r2SCAN+U+rVV10 predicts that Cu6 Ga1 O8 [Immm] has an enthalpy of formation of -0.90 eV per atom. r2SCAN+rVV10 predicts that Cs1 N4 Ta1 W1 [P31m] has a ρ_calc of 6.59 g/cc and a cohesion energy of 6.10 eV per atom. r2SCAN+D4 gives the Ra2 S1 (0001) surface [P-3m1] an E_vac − E_F of 2.89 eV. r2SCAN predicts that Ga5 Ir1 Re1 Si1 [C2/m] has a mean atomic volume of 17.7 Å3/atom. r2SCAN+rVV10 predicts that Br1 Ge7 Sc6 [Cmcm] has a mean atomic volume of 19.2 Å3/atom. r2SCAN gives petedunnite (CaZnSi2O6) [C2/c] a magnetization M of 0.00 μB per atom. r2SCAN gives O3 Sb1 Sc1 [Pnma] an electronic contribution to the dielectric constant from r2SCAN of 5.72. r2SCAN predicts that Ca4YNi8Si2 [I41/a] has an enthalpy of formation of -0.35 eV per atom. r2SCAN predicts that Na3Ga(PO4)2 [P-1] has an elastic shear modulus of 29 GPa and a Young's modulus of elasticity of 74 GPa. r2SCAN gives Al4 F15 Rh1 [R32] an elastic shear modulus of 63 GPa and a Young's modulus of elasticity of 135 GPa. r2SCAN gives K1 N12 Na1 Sr4 Ta2 Ti4 [P4/nmm] an elastic shear modulus of 52 GPa and a Young's modulus of elasticity of 135 GPa. r2SCAN gives K2 Te14 Zn13 [P-4m2] a ρ_calc of 5.31 g/cc, a formation energy with respect to competing phases of 29 meV per atom and a cohesion energy of 2.44 eV per atom. r2SCAN gives Ba4 Cu4 La2 O17 Ta2 [P4/mmm] an enthalpy of formation of -2.58 eV per atom. r2SCAN gives Ba1 Cu4 O8 Sr1 Y1 [Amm2] a magnetization M of 0.00 μB per atom. r2SCAN predicts that Co1 Mn1 O10 Si2 Sr2 [P2_1] has a mean atomic volume of 11.6 Å3/atom. PBEsol predicts that Rh5AgSn2 [I41/amd] has a magnetization M of 0.00 μB per atom.